Calculated properties

We ran LAK on r2SCAN geometries on an O atom (bonded to 3 In and 1 Ga at 1.98 to 2.32 Å) in amorphous In-Ga oxide (In:Ga = 1:1) (defect-free, quenched sample 1) (remark: such values missed their lab check; a learned potential made the glass) and found that its NQCC C_Q for ¹⁷O is 2.23 MHz.
We ran HSE06 on r2SCAN geometries on an O atom (bonded to 1 In, 1 Ga and 1 Zn; 3.45 Å from the defect) at interstitial H (charge +1; as a hydroxyl; nearest metals In at 2.4 Å, In at 2.6 Å, Ga at 2.9 Å, Ga at 3.0 Å and Zn at 3.2 Å) in amorphous InGaZnO4 of low density (5.24 g/cm³) (remark: such values missed their lab check; a learned potential made the glass) and found that its NQCC C_Q for ¹⁷O is 5.20 MHz.